First-principles data

| compound | space group | functional | density of electronic states g(E) within roughly 0.4 eV on either side of the Fermi level [states/eV per atom] |
|---|---|---|---|
| NiPdSnTi | F-43m | DFT (r2SCAN) | 0.603 |